Zr₄Nb₄Si₈Sb₄Se₃S [P4mm] was studied in r2SCAN meta-GGA, where its equilibrium morphology flatness equals 7.63, its Wulff area fraction of the main facet family equals 80 %, its average surface energy of the equilibrium crystal shape equals 0.45 J m-2, its formation energy of a 5 nm nanoparticle equals -0.721 eV atom⁻¹ and its sphericity of the Wulff shape equals 0.51.
Within r²SCANh, La₆Ge₂RuS₁₄ [P3] is found to have a calculated min. direct gap of 2.17 eV, a calculated E_gap with SO coupling of 2.13 eV, a D_calc of 4.71 g cm⁻³ and an E_compound − E_competing phases of -4 meV/atom.
Within r2SCAN meta-GGA, Cs3Ni2Se4 [P-1] is found to have an E_f of -0.9 eV atom⁻¹.
Cs4Zr15C12S6 [P-3] was studied in r²SCAN+rVV10, where its D_calc equals 3.85 g cm⁻³, its E_compound − E_competing phases equals 123 meV/atom, its atomisation energy per atom equals 6.69 eV atom⁻¹ and its DOS(E_F) equals 0.16 per eV per atom.
Within r²SCAN+rVV10, the (0001) surface of TlPa3O8 [P-3m1] is found to have an E_vac − E_VBM of 5.4 eV.
The (-131) facet of TlDy₁₅O₂₃(O₂) [P1] was studied in r2SCAN meta-GGA, where its surface energy per unit area equals 1.1 J m-2.
Within HSE06 hybrid DFT, LiSrP [P6₃/mmc] is found to have an E_f of -1.1 eV atom⁻¹.
Within r2SCAN meta-GGA, DyAu₂Al₂ [P4/nmm] is found to have a G-modulus of 38 GPa and a Young's modulus of 104 GPa.
Within r²SCAN+rVV10, Ba₆RuSb₂ [Fm-3m] is found to have a net magnetization of 0.0 μB/atom.
Within r2SCAN meta-GGA, Sr₃La₅Al₈O₂₄ [Pm-3m] is found to have a D_calc of 5.93 g cm⁻³, an E_compound − E_competing phases of 34 meV/atom, an atomisation energy per atom of 6.38 eV atom⁻¹ and a DOS(E_F) of 0.42 per eV per atom.
Zn3Sn2O7 [Cmc21] was studied in r2SCAN meta-GGA, where its D_calc equals 6.82 g cm⁻³, its E_compound − E_competing phases equals 55 meV/atom and its atomisation energy per atom equals 4.27 eV atom⁻¹.
Within r²SCAN, harmonic, CaCu5-type ThNi₅ is found to have a r2SCAN wavenumber of the lowest Γ-point optical phonon (negative when imaginary) of 66 cm⁻¹, a highest zone-centre mode frequency from r²SCAN, neglecting LO–TO splitting of 308 cm⁻¹, a r2SCAN minimum phonon frequency ω_min over cell-doubling modes (< 0 if imaginary) of 49 cm⁻¹, a most negative vibrational frequency with the r2SCAN meta-GGA (0 if all frequencies are real) of 0 cm⁻¹, a maximum phonon wavenumber at the r2SCAN level of 333 cm⁻¹ and a centre of gravity of the r²SCAN vibrational density of states of 173 cm⁻¹.
Zn on Ga's site in AgGaS2 [Pna21] was studied in the study of a defect (r²SCAN+rVV10, against HSE06's band edges), where its formation energy of the defect with the Fermi level at mid-gap, under growth conditions that favour it equals 0.15 eV.
Within HSE06 hybrid DFT, Ca₃SnSe₄ [Cmmm] is found to have a net magnetization of 0.0 μB/atom.
Within r2SCAN meta-GGA, NaNb₂O₄ [Pmmn] is found to have a cell volume per atom of 13 Å³/atom.
Ba3W2O9 [R-3c] was studied in r²SCAN+rVV10, where its E_f equals -3.0 eV atom⁻¹.
Within HSE06 hybrid DFT, KBaNiUO6 [P4/nmm] is found to have a calculated VBM–CBM gap of 1.8 eV.
corundum-type dititanium trioxide [R-3c] was studied in HSE06 hybrid DFT, where its calculated VBM–CBM gap equals 0.4 eV. In experiments on it, the band gap is 0.1 eV (corundum, approximate, low-temperature insulating phase).
Within r2SCAN meta-GGA, Pa₃AsN₄ [P4/mmm] is found to have a calculated VBM–CBM gap of 0.6 eV.
Ag₇MgAl₇TcF₃₂ [P1] was studied in HSE06 hybrid DFT, where its calculated VBM–CBM gap equals 3.9 eV.
Within G0W0@r²SCAN, before the exciton, Ruddlesden-Popper distrontium titanate [I4/mmm] is found to have a calculated E_g (G0W0, no excitonic correction) of 4.01 eV.
Within r2SCAN meta-GGA, a (110)-oriented Fe₃InN surface [Pm-3m] is found to have a surface energy per unit area of 1.3 J m-2.
Within HSE06 hybrid DFT, matlockite-type bismuthyl chloride is found to have a calculated VBM–CBM gap of 3.6 eV. As measured, it has a band gap of 3.3 eV (matlockite, indirect, approximate).
Within r2SCAN meta-GGA, La₃Ga₃Mo₂O₁₂ [P1] is found to have a highest magnetic moment on any atom of 1.45 Bohr magnetons, a J_s of 0.19 T and an energy of the lowest non-ferromagnetic order relative to the ferromagnetic state of 4 meV per magnetic atom.
strontium pyroniobate (Sr₂Nb₂O₇) [Fd-3m] was studied in r2SCAN meta-GGA, where its E_f equals -3.1 eV atom⁻¹.
Within r2SCAN meta-GGA, LiB₆C [Immm] is found to have a D_calc of 2.50 g cm⁻³, an E_compound − E_competing phases of 31 meV/atom and an atomisation energy per atom of 6.04 eV atom⁻¹.
Within r2SCAN meta-GGA, RhIn₂ [P4/mmm] is found to have a D_calc of 8.72 g cm⁻³, an E_compound − E_competing phases of 17 meV/atom, an atomisation energy per atom of 3.84 eV atom⁻¹ and a DOS(E_F) of 0.46 per eV per atom.
Cd₃₁TcTe₂₄Se₈ [Cmm2] was studied in r²SCAN+rVV10, where its net magnetization equals 0.0 μB/atom.
Within r2SCAN meta-GGA, Ba₃MgO₄ [R-3c] (element: O) is found to have a surface V_O formation energy of 5.09 eV.
Within r2SCAN meta-GGA, Li₂Ba₂Mg₂Al₂GeSiN₈ [P1] is found to have a D_calc of 4.48 g cm⁻³, an E_compound − E_competing phases of 53 meV/atom and an atomisation energy per atom of 4.64 eV atom⁻¹.
Within r2SCAN meta-GGA, CuMoO4 [Cmcm] is found to have a calculated VBM–CBM gap of 0.8 eV.
Within r2SCAN meta-GGA, LaBeB₅ [P4mm] is found to have a bulk modulus B of 147 GPa.